First-principles data

Within r2SCAN, CaPt<sub>3</sub>O<sub>6</sub> (space group Cmmm, orthorhombic) is found to have a mean on-site force constant Φ<sub>ii</sub> of Ca of 143 N/m, a mean on-site force constant Φ<sub>ii</sub> of Pt of 550 N/m and a mean on-site force constant Φ<sub>ii</sub> of O of 267 N/m.
Pm<sub>7</sub>AgCl<sub>12</sub> (space group R-3, rhombohedral) was studied in r²SCAN+rVV10, where its Ag local moment (4f moments not included) equals 0.04 μ_B.
Y<sub>2</sub>Mo<sub>2</sub>O<sub>7</sub> (space group I4<sub>1</sub>/a, tetragonal) was studied in r²SCAN+U, where its average linear thermal expansion coefficient at 300 K equals 9.6 ppm/°C, its average linear thermal expansion coefficient between 300 and 1000 K equals 10.8 ppm/°C, its mean linear CTE at 300 K (full QHA) equals 10.4 ppm/°C, its thermodynamic Gruneisen parameter (300 K) equals 2.11, its (∂P/∂T)_V at 300 K equals 5.5 MPa/K and its zero-point volume expansion equals 0.65 % of volume.
palladium hexafluoroantimonate (PdSb<sub>2</sub>F<sub>12</sub>) (space group P-1, triclinic) was studied in r²SCAN with spin–orbit coupling (remark: The undoped crystal's own electrons and holes change the coefficient by 10 μV/K or more up to 10¹⁹ per cm³ at 600 K and up to 10²⁰ at 900 K, and the second set's often at heavier doping and lower temperature too. Those values, of which some even have their sign reversed, hang on the gap, and on giving electrons and holes the same relaxation time. r2SCAN usually makes a gap too narrow. HSE06 gives these bands a gap of 2.87 eV; The holes are so heavy that they may hop rather than move in bands, which the calculation assumes), where its electrical conductivity per relaxation time σ/τ of the undoped material in its most conductive direction at 600 K equals 0.0076 ×10¹⁸ per Ω m s, its electrical conductivity per relaxation time σ/τ of the undoped material in its most conductive direction at 900 K equals 0.14 ×10¹⁸ per Ω m s, its second-largest eigenvalue of the σ/τ tensor at zero doping and 600 K equals 0.0011 ×10¹⁸ per Ω m s, its second-largest eigenvalue of the σ/τ tensor at zero doping and 900 K equals 0.017 ×10¹⁸ per Ω m s, its σ<sub>3</sub>/τ (undoped, 600 K) equals 8.4e-05 ×10¹⁸ per Ω m s and its σ<sub>3</sub>/τ (undoped, 900 K) equals 0.0012 ×10¹⁸ per Ω m s.
Within r²SCAN+U, AgCoPO<sub>4</sub> (space group P-1, triclinic) (at 300 K) is found to have a 50% thermal conductivity accumulation frequency at 100 nm grain size of 90 cm-1 and a 90% thermal conductivity accumulation frequency at 100 nm grain size of 287 cm-1.
Y<sub>4</sub>O<sub>4</sub>Se<sub>3</sub> (space group Amm2, orthorhombic) was studied in r2SCAN, where its second-order elastic constant C<sub>11</sub> equals 199 GPa, its second-order elastic constant C<sub>12</sub> equals 52.2 GPa, its second-order elastic constant C<sub>13</sub> equals 48.3 GPa, its second-order elastic constant C<sub>22</sub> equals 205 GPa, its second-order elastic constant C<sub>23</sub> equals 61.0 GPa and its second-order elastic constant C<sub>33</sub> equals 146 GPa.
Within r2SCAN, half-Heusler ZrPdPb (at 300 K) is found to have a 100 × F<sub>cubic</sub>/F<sub>harmonic</sub> at classical thermal displacements of 15, a percent of heat-carrying phonon scattering due to four-phonon processes of 4 and a percentage contribution of tunneling to thermal conductivity of 0.00.
Within r²SCAN+rVV10 and r²SCAN, C<sub>2</sub>H<sub>6</sub>KN<sub>4</sub>O<sub>4</sub>P (space group Fdd2, orthorhombic) is found to have a second-order elastic constant C<sub>44</sub> of 9.2 GPa, a second-order elastic constant C<sub>55</sub> of 18.3 GPa and a second-order elastic constant C<sub>66</sub> of 23.7 GPa.
Within r2SCAN, Mg<sub>6</sub>SiO<sub>8</sub> (space group Fm-3m, cubic) is found to have a frequency ω of the strongest infrared-active mode of 432 cm-1, an I<sub>IR</sub> of the strongest band of 4980 km/mol, a total infrared absorption intensity of 9269 km/mol and a highest infrared-active longitudinal optical mode frequency of 806 cm-1.
Ba<sub>2</sub>YFeO<sub>5</sub> (space group P2<sub>1</sub>/c, monoclinic) (at 300 K) was studied in r²SCAN+U, where its κ<sub>lat</sub> equals 2.0 W/m·K, its monoisotopic lattice thermal conductivity equals 2.0 W/m·K, its lattice thermal conductivity at a crystallite size of 100 nm equals 1.5 W/m·K, its phononic thermal diffusivity equals 0.94 mm²/s, its volumetric heat capacity at constant volume equals 2.09 MJ/(m³ K) and its anharmonic linewidth/frequency (heat-capacity-weighted, %) equals 3.7.
LaNi<sub>2</sub>P<sub>2</sub> (space group I4/mmm, tetragonal) was studied in r2SCAN, where its E<sub>form</sub> equals -1.06 eV per atom.
Within r²SCAN+rVV10, HgInAsSe (space group R3m, rhombohedral) is found to have a Hg RMS displacement per axis at 298 K of 0.195 angstrom, an In RMS displacement per axis at 298 K of 0.130 angstrom, an As RMS displacement per axis at 298 K of 0.123 angstrom and a Se RMS displacement per axis at 298 K of 0.142 angstrom.
Within r²SCAN+rVV10, spinel Dy<sub>2</sub>CdS<sub>4</sub> (at 600 K) is found to have a 100 × F<sub>cubic</sub>/F<sub>harmonic</sub> at classical thermal displacements of 29, a percent of heat-carrying phonon scattering due to four-phonon processes of 20 and a percentage contribution of tunneling to thermal conductivity of 8.
Within r²SCAN+rVV10, GeS (space group P3m1) (at 600 K) is found to have a 50% thermal conductivity accumulation frequency at 100 nm grain size of 71 cm-1 and a 90% thermal conductivity accumulation frequency at 100 nm grain size of 113 cm-1.
Within HSE06 with spin–orbit coupling, LiSrAs (space group Pnma, orthorhombic) is found to have an intrinsic S<sub>aa</sub>(900 K) of 318 uV/K, a b-axis Seebeck coefficient α<sub>b</sub> (undoped, T = 900 K) of -436 uV/K and a Seebeck coefficient S<sub>c</sub> of the undoped material at 900 K of 170 uV/K.
Within r2SCAN, Mg3P2 (space group P42/nmc) (at 600 K) is found to have a frequency below which phonons contribute 50% of κ<sub>L</sub> of 65 cm-1 and a frequency below which phonons contribute 90% of κ<sub>L</sub> of 139 cm-1.